[PBEsol] GaAl2N3 (I-4m2), -1% biaxial strain in the (001) plane (remark: doubtful): harmonic mean of the directional hole effective masses = 0.584 mₑ